PbGeSSe(100) surface (Pmn2₁), film thickness 8.1 Å by PET-OMAD-S (machine-learned potential) => γ_surf 0.3 J/m²
HfZrTiN₃(010) surface (Imm2), film thickness 8.9 Å by DFT-PBEsol => γ_surf 1.6 J/m²
InGaNSb (R3m), (11-20) surface, 7.8 Å film by DFT-PBEsol => γ_surf 0.3 J/m²
VBC(11-20) surface (P-6m2), film thickness 4.1 Å by PET-OMat-S (machine-learned potential) => γ_surf 2.0 J/m²
Cu (Fm-3m), (110) surface, 5.0 Å film by PET-OMAD-S (machine-learned potential) => γ_surf 2.0 J/m²; vs measured: Cu (Fm-3m): mean surface energy = 1.72 J/m² (at melting point)
hafnium zirconate (HfZrO₄) (Cmmm), (100)-oriented surface, film thickness 10.3 Å by DFT (LDA) (remark: doubtful: it includes the strain energy of another functional's geometry) => γ_surf 1.4 J/m²
CoIr₂(001) surface (C2/c), film thickness 10.8 Å by DFT-r2SCAN (remark: doubtful: it includes the strain energy of another functional's geometry) => γ_surf 2.2 J/m²
Zr₂Au(101) surface (I4/mmm), film thickness 15.7 Å by MACE-MPA-0 (machine-learned potential) => γ_surf 1.7 J/m²